Compound  Case  Method  Remark  Result
B-Nb2O5  Ni_i center  r2SCAN with HSE06 band edges  a lower state may be missing; less sure for a partly filled d or f shell; a charge may not be stable; the host's gap is unsure  transition level ε(1+/0) measured from the VBM 3.77 eV; transition level ε(1+/0) measured down from the CBM 0.29 eV
interstitial F in amorphous InGaZnO4  -  HSE06 (relaxed in HSE06)  a learned potential made the glass; not checked against measurements; a lower hop is often missed; one hop doesn't show how mobile it is  SD of the lowest hop barrier over sites, F hopping at charge -1 0.38 eV